Computed values

compound; symmetry; system; theory; remark; result
CuAlP2Se6; R3; -; r2SCAN+D4; -; compression modulus 30 GPa
hafnium silicon telluride; P4/nmm; -; vdW-DF-cx; -; formation enthalpy -0.76 eV atom⁻¹
ZnSn2O5; Cmcm; -; DFT (r2SCAN); -; "modulus of rigidity (G) 58 GPa; Young's modulus (Y) 155 GPa"
(11-20) TiNb2Co2NiSi3 surface; P3m1; treated as non-magnetic; DFT (r2SCAN); -; surface energy per unit area 2.75 J m-2
Ti5TaW3; P31m; -; DFT (r2SCAN); -; "maximum local moment m_max 0.43 μ_B; Js 0.00 T; absolute value of the spin polarization at EF 0.00 %; energy by which FM order is favored over the best competing order -8 meV per magnetic atom"
La4N2F; R-3m; -; DFT (PBEsol); -; "ρ_calc 6.80 g/cc; energy relative to competing phases 22 meV per atom; electronic density of states at the Fermi level N(EF) 0.65 per eV per atom"
(001) Cs3InO3 surface; Cmce; -; DFT (r2SCAN); -; r2SCAN molecular adsorption energy of H2 -0.14 eV
NbRh5P; P4/mmm; -; DFT (r2SCAN); -; formation enthalpy -0.69 eV atom⁻¹
GdCu18In9Ga8O36; P-3m1; -; DFT (r2SCAN); -; energy relative to competing phases 79 meV per atom
(101) CuAl3PN5 surface; C2221; -; DFT (r2SCAN); -; ionization potential (IP) 4.48 eV
Cu4Al4PSe6Br; F-43m; -; DFT (PBEsol); -; cell volume per atom 21.2 Å3/atom
Bi2O(SeO3)(SeO4); P-1; (010) facet; r2SCAN+rVV10; about 0.7 eV less on a face of like energy; "semilocal electron affinity χ = E_vac − EC 4.14 eV; depth of the valence band maximum below the vacuum level in semilocal DFT 7.64 eV"